DFT results

According to DFT-PBEsol, SrBe₂P₂ (I4/mmm) has an elastic constant C33 of 129.2 GPa, an elastic constant C44 of 29.55 GPa, a Poisson's ratio (Hill average) of 0.263, a longitudinal speed of sound in a polycrystal of 6.208 km/s, a transverse speed of sound in a polycrystal of 3.523 km/s and an elastic Debye temperature of 459.7 K. According to DFT-PBEsol, Hf2Co3Al (P63/mmc) has an elastic constant C33 of 326.8 GPa, an elastic constant C44 of 41.49 GPa, a Poisson's ratio (Hill average) of 0.318, a longitudinal speed of sound in a polycrystal of 5.062 km/s, a transverse speed of sound in a polycrystal of 2.617 km/s and an elastic Debye temperature of 364.8 K. At the DFT-PBEsol level, Ta₆WMo (I4/mmm) shows an elastic constant C33 of 323.0 GPa, an elastic constant C44 of 45.49 GPa, a Poisson's ratio (Hill average) of 0.385, a longitudinal speed of sound in a polycrystal of 4.262 km/s, a transverse speed of sound in a polycrystal of 1.842 km/s and an elastic Debye temperature of 240.8 K. At the DFT-r2SCAN level, Nb₂Co₃Al (P6₃/mmc) shows an elastic constant C33 of 364.4 GPa, an elastic constant C44 of 44.53 GPa, a Poisson's ratio (Hill average) of 0.330, a longitudinal speed of sound in a polycrystal of 6.360 km/s, a transverse speed of sound in a polycrystal of 3.203 km/s and an elastic Debye temperature of 454.5 K. According to DFT-PBEsol, Y2AuCuSi2 (P-6m2) has an elastic constant C33 of 107.6 GPa, an elastic constant C44 of 58.30 GPa, a Poisson's ratio (Hill average) of 0.277, a longitudinal speed of sound in a polycrystal of 5.002 km/s, a transverse speed of sound in a polycrystal of 2.780 km/s and an elastic Debye temperature of 344.6 K. At the DFT-PBEsol level, WPd5Cu4 (P4/mmm) shows an elastic constant C33 of 214.8 GPa, an elastic constant C44 of 123.5 GPa, a Poisson's ratio (Hill average) of 0.345, a longitudinal speed of sound in a polycrystal of 4.932 km/s, a transverse speed of sound in a polycrystal of 2.400 km/s and an elastic Debye temperature of 338.3 K. At the DFT-PBEsol level, LaTiSb₂ (P4/nmm) shows an elastic constant C33 of 109.2 GPa, an elastic constant C44 of 53.26 GPa, a Poisson's ratio (Hill average) of 0.272, a longitudinal speed of sound in a polycrystal of 4.309 km/s, a transverse speed of sound in a polycrystal of 2.410 km/s and an elastic Debye temperature of 271.1 K. According to DFT-PBEsol, Hf₆AlAs₂ (P6̄2m) has an elastic constant C33 of 190.6 GPa, an elastic constant C44 of 85.39 GPa, a Poisson's ratio (Hill average) of 0.274, a longitudinal speed of sound in a polycrystal of 4.409 km/s, a transverse speed of sound in a polycrystal of 2.462 km/s and an elastic Debye temperature of 305.6 K. According to DFT-PBEsol, BaIrGaO₆ (P312) has an elastic constant C33 of 91.94 GPa, an elastic constant C44 of 29.86 GPa, a Poisson's ratio (Hill average) of 0.344, a longitudinal speed of sound in a polycrystal of 4.531 km/s, a transverse speed of sound in a polycrystal of 2.207 km/s and an elastic Debye temperature of 302.0 K. According to DFT-PBEsol, AgIn₃Sb₂Te₂ (P4̄m2) has an elastic constant C33 of 57.02 GPa, an elastic constant C44 of 22.41 GPa and a Poisson's ratio (Hill average) of 0.328. At the DFT-PBEsol level, Mg4TiPt5 (P4/mmm) shows an elastic constant C33 of 187.1 GPa, an elastic constant C44 of 88.20 GPa, a Poisson's ratio (Hill average) of 0.299, a longitudinal speed of sound in a polycrystal of 4.340 km/s, a transverse speed of sound in a polycrystal of 2.325 km/s and an elastic Debye temperature of 311.2 K. According to DFT-PBEsol, Ti₆Bi₂N (P3̄m1) has an elastic constant C33 of 221.9 GPa, an elastic constant C44 of 37.53 GPa, a Poisson's ratio (Hill average) of 0.372, a longitudinal speed of sound in a polycrystal of 4.565 km/s, a transverse speed of sound in a polycrystal of 2.062 km/s and an elastic Debye temperature of 272.8 K. According to DFT-r2SCAN, MgBePbGeP4 (I-4) has an elastic constant C33 of 103.9 GPa, an elastic constant C44 of 53.47 GPa, an energy of mixing from MgBePb2P4 and MgBeGe2P4 in the I-4 structure of -12.50 meV/atom, a Poisson's ratio (Hill average) of 0.259, a longitudinal speed of sound in a polycrystal of 5.431 km/s and a transverse speed of sound in a polycrystal of 3.098 km/s. According to DFT-PBEsol, Ti₃TaSn₂ (P3̄m1) has an elastic constant C33 of 244.4 GPa, an elastic constant C44 of 53.35 GPa, a Poisson's ratio (Hill average) of 0.323, a longitudinal speed of sound in a polycrystal of 4.919 km/s, a transverse speed of sound in a polycrystal of 2.518 km/s and an elastic Debye temperature of 322.3 K. According to DFT-PBEsol, YTi₆Sn₄ (R3̄m) has an elastic constant C33 of 241.8 GPa, an elastic constant C44 of 30.07 GPa, a Poisson's ratio (Hill average) of 0.376, a longitudinal speed of sound in a polycrystal of 4.732 km/s, a transverse speed of sound in a polycrystal of 2.111 km/s and an elastic Debye temperature of 264.3 K. According to DFT-PBEsol, Mg2HgZnS4 (I-42m) has an elastic constant C33 of 75.96 GPa, an elastic constant C44 of 28.84 GPa, a highest zone-centre vibration of the computed cell of 347.7 cm⁻¹, a Poisson's ratio (Hill average) of 0.354, a longitudinal speed of sound in a polycrystal of 4.685 km/s and a transverse speed of sound in a polycrystal of 2.230 km/s. According to DFT-PBEsol, Ca4Pd2N (I4/mmm) has an elastic constant C33 of 85.99 GPa, an elastic constant C44 of 13.42 GPa, a Poisson's ratio (Hill average) of 0.327, a longitudinal speed of sound in a polycrystal of 4.437 km/s, a transverse speed of sound in a polycrystal of 2.248 km/s and an elastic Debye temperature of 264.9 K. According to DFT-r2SCAN, Y₄InS₃ (I4/mmm) has an elastic constant C33 of 193.2 GPa, an elastic constant C44 of 33.93 GPa, a Poisson's ratio (Hill average) of 0.243, a longitudinal speed of sound in a polycrystal of 5.356 km/s, a transverse speed of sound in a polycrystal of 3.121 km/s and an elastic Debye temperature of 360.0 K. At the DFT-PBEsol level, Zr₂Al₂Si₂C₅ (R3̄m) shows an elastic constant C33 of 298.9 GPa, an elastic constant C44 of 155.7 GPa and a Poisson's ratio (Hill average) of 0.228. According to DFT-PBEsol, Ta₄Nb₄Mo (I4/mmm) has an elastic constant C33 of 305.1 GPa, an elastic constant C44 of 37.91 GPa, a Poisson's ratio (Hill average) of 0.386, a longitudinal speed of sound in a polycrystal of 4.606 km/s, a transverse speed of sound in a polycrystal of 1.987 km/s and an elastic Debye temperature of 258.5 K. According to DFT-PBEsol, Sc₂HfIr₃ (P4/mmm) has an elastic constant C33 of 258.6 GPa, an elastic constant C44 of 85.45 GPa, a Poisson's ratio (Hill average) of 0.320, a longitudinal speed of sound in a polycrystal of 4.493 km/s, a transverse speed of sound in a polycrystal of 2.312 km/s and an elastic Debye temperature of 302.5 K. At the DFT-PBEsol level, YAlSi₂ (P3̄m1) shows an elastic constant C33 of 125.8 GPa, an elastic constant C44 of 56.22 GPa, a Poisson's ratio (Hill average) of 0.287, a longitudinal speed of sound in a polycrystal of 6.211 km/s, a transverse speed of sound in a polycrystal of 3.392 km/s and an elastic Debye temperature of 420.8 K. According to DFT-PBEsol, Nb₂Ru₃Al (P4/mmm) has an elastic constant C33 of 359.0 GPa, an elastic constant C44 of 91.17 GPa, a Poisson's ratio (Hill average) of 0.345, a longitudinal speed of sound in a polycrystal of 6.063 km/s, a transverse speed of sound in a polycrystal of 2.949 km/s and an elastic Debye temperature of 402.4 K. In experiments on CaRuO3 (orthorhombic distorted perovskite, Pnma), the Debye temperature is 370 K (ceramic, calorimetric, from T^3 term, 3-10 K, thermal-relaxation calorimetry). According to N12, CaRuO₃ (calcium ruthenium trioxide) (P6₃22) has an elastic constant C33 of 381.8 GPa, an elastic constant C44 of 54.69 GPa, a Poisson's ratio (Hill average) of 0.294, a longitudinal speed of sound in a polycrystal of 6.317 km/s, a transverse speed of sound in a polycrystal of 3.413 km/s and an elastic Debye temperature of 481.1 K.